## monoclinic Mo3S6Se2Ti in Pm, No. 6, neutral missing Mo atom (V_Mo) (site 3 of 3), 24-atom simulation cell
r2SCAN+rVV10 results
remark: doubtful: the cell, or its vacuum, may be too small for this result
density of states within about 0.4 eV of the Fermi level: 0.448 states/eV per atom

## orthorhombic AgHS in Ama2, No. 40, (110) facet, film 6.5 angstroms in thickness
GGA-PBEsol results
electron affinity: 3.34 eV

## tetragonal Cu2GeInLa in P4/nmm, No. 129, (100) facet, film 4.3 angstroms in thickness
GGA-PBEsol results
surface energy: 1.28 J/m²

## PtPd3Au2 in P4/mmm, neutral Pt-on-Au antisite, 24-atom cell, from the pure elements
DFT-LDA results
remark: doubtful: it includes the strain energy of another functional's geometry
formation energy: 0.33 eV

## Co3NiSi2 in Pmn21
r2SCAN meta-GGA results
lattice constant a: 3.704 Å
lattice constant b: 4.864 Å
lattice constant c: 7.001 Å

## CaRhAl5 in P4/mmm, La substituting for Ca, 1 in 4
r2SCAN meta-GGA results
lattice constant a: 4.305 Å
lattice constant c: 6.957 Å
mean distance from the doped site to its 12 nearest neighbours: 3.070 Å
change in volume per atom: 1.705 %

## tetragonal MoW3 in I4/mmm, No. 139
r2SCAN meta-GGA results
lattice constant a: 4.474 Å
lattice constant c: 12.67 Å
density: 16.96 g/cm³
mean distance to the nearest neighbour: 2.740 Å
shortest distance between two atoms: 2.740 Å

## trigonal MgSe4Te2Zn5 in P31m, No. 157
TM results
calculated smallest direct gap: 1.486 eV

## BaRu2AsP in I4mm, Pb substituting for As, 1 in 5
r2SCAN meta-GGA results
substitution energy: 2.20 eV

## monoclinic Cu2GeHgS3Se in Cm, No. 8
r2SCAN meta-GGA results
lattice constant a: 7.895 Å
lattice constant b: 7.879 Å
lattice constant c: 6.593 Å

## In3GaAl2N6 in C2, (100) surface, 14.9 Å film
HSEsol results
electron affinity: 4.02 eV

## YZr5Zn6 in Immm, neutral Zn-on-Zr antisite (site 2 of 3), 24-atom cell, from the pure elements
r2SCAN+SOC results
remark: doubtful: it includes the strain energy of another functional's geometry
formation energy: 0.96 eV

## trigonal AlF6MnTl in P312, No. 149, neutral interstitial H atom (H_i), 27-atom simulation cell
DFT-LDA results
net spin moment of the cell: 14 μB
largest spin moment on one atom: 4.856 μB

## hexagonal CaGa6Pd4 in P-6m2, No. 187, Al-for-Ga substitution (Al_Ga) (11-fold site), x_Al = 16.7%
HSE06 hybrid DFT results
density of states within about 0.4 eV of the Fermi level: 0.297 states/eV per atom

## Ba2Au3Si in Pmm2, neutral Ba vacancy (next to 8 Au and 4 Si), 24-atom cell
r2SCAN meta-GGA results
mean outward shift of the defect site's first shell of neighbours: -0.016 Å
largest shift of a host atom: 0.080 Å

## orthorhombic AlNi4 in Imma, No. 74
HSE06 hybrid DFT results
net magnetic moment: 0.43 μB per atom

## AgCd2AlS4 in I-42m, Hg substituting for Al, 1 in 4
GGA-PBEsol results
remark: doubtful
net spin moment of the cell: 0.401 μB
largest spin moment on one atom: 0.051 μB

## trigonal Ge2Ta in P3212, No. 153, Zn-for-Ge substitution (Zn_Ge), on 1 of 18 sublattice sites
SG4 results
remark: doubtful: the average over energy may be far from the value at the Fermi level itself, and can even change the other way
density of states within about 0.4 eV of the Fermi level: 0.304 states/eV per atom

## L12 AuCu3
TM results
density of states within about 0.4 eV of the Fermi level: 0.281 states/eV per atom

## orthorhombic Ga4SSe3 in Pmc21, No. 26, atomically thin sheet, N = 2 layers
HSE06+D3 results
remark: doubtful
electron affinity: 3.63 eV

## tetragonal Ga5P4Sb in I-4, No. 82, neutral interstitial O atom (O_i), 30-atom simulation cell
r2SCAN meta-GGA results
largest shift of a host atom: 0.470 Å

## Hf3Rh2In3 in P31m, neutral Hf-on-Rh antisite, 48-atom cell
rev-vdW-DF2 results
density of states within about 0.4 eV of the Fermi level: 0.530 states/eV per atom

## tetragonal Ga3InP4 in P-4m2, No. 115, neutral Ga-on-In antisite (Ga_In), 32-atom simulation cell
PBE0+SOC results
calculated widest gap near the Fermi level: 2.786 eV
calculated gap between filled and empty levels: 2.786 eV

## monoclinic GeNiY2 in P21/m, No. 11, (010) facet, film 4.1 angstroms in thickness
HISS results
remark: doubtful: this k-mesh is coarse for a metal
ionization potential: 3.02 eV

## Si4GeCSn2 in Pm
PET-OMat-S (machine-learned potential) results
transverse speed of sound in a polycrystal: 2.871 km/s
elastic Debye temperature: 343.9 K

## orthorhombic Ge4MoTi in F222, No. 22, (110) facet, film 6.4 angstroms in thickness
HSEsol results
calculated band gap: 0.00 eV

## tetragonal Ga4SrY in I-4m2, No. 119
MACE-MPA-0 (machine-learned potential) results
elastic constant C44: 37.81 GPa
Poisson's ratio (Hill average): 0.239
longitudinal speed of sound in a polycrystal: 4.405 km/s
transverse speed of sound in a polycrystal: 2.579 km/s
elastic Debye temperature: 297.7 K

## hexagonal Mn3Sn in P63/mmc, No. 194, Cd-for-Sn substitution (Cd_Sn), on 1 of 6 sublattice sites
DFT-LDA results
density of states within about 0.4 eV of the Fermi level: 1.415 states/eV per atom
spin polarisation near the Fermi level: 25.46 %
net spin moment of the cell: 31.13 μB
largest spin moment on one atom: 1.848 μB

## triclinic HfI4Se4Zr in P1, No. 1
BEEF-vdW results
mean electron effective mass: 1.74 electron masses

## rock-salt CaSe in Fm-3m
r2SCAN meta-GGA results
volume: 26.2 Å³ per atom

## cubic CoHfMnNb in F-43m, No. 216
GGA-PBEsol results
remark: without LO-TO splitting
highest zone-center phonon frequency: 224 cm⁻¹

## tetragonal FeScSi in P4/nmm, No. 129, (100) facet, film 9.7 angstroms in thickness
r2SCAN meta-GGA results
remark: doubtful
density of states within about 0.2 eV of the Fermi level: 0.660 states/eV per atom
spin polarisation near the Fermi level: -24.50 %
largest spin moment on one atom: 2.425 μB